Calculated properties

formula	system	functional	remark	result
thermal ALD of W on W(110) from WH2Cp2, then O2, then H2	doses: 10 Pa for 2 s then 100 Pa for 10 s then 100 Pa for 10 s, with 5 s purges	a mean-field microkinetic model on optB88-vdW//rev-vdW-DF2 (worse than guessing on published processes)	this model missed its lab check; the precursor already loosens a ligand as it lands; the model has no sink for the precursor's carbon, so any that stays limits growth; saturation is unsure, as dense layers rebuild the surface; self-limited growth	net per-cycle W growth at 300 °C 1.7 atoms/nm²; net per-cycle W growth at 400 °C 1.6 atoms/nm²
thermal ALD of WSi2 on Si-terminated tetragonal WSi2(112) from W(CO)6, then SiHCl3, then H2	doses: 10 Pa for 2 s then 100 Pa for 10 s then 100 Pa for 10 s, with 5 s purges	a mean-field microkinetic model on rev-vdW-DF2 (worse than guessing on published processes)	this model missed its lab check; growth from the precursor alone may be false; the model has no sink for the precursor's carbon, so any that stays limits growth; unlimited, CVD-like growth from an endless supply of gas, off the film's composition; not yet steady	net per-cycle W growth at 400 °C 14 atoms/nm²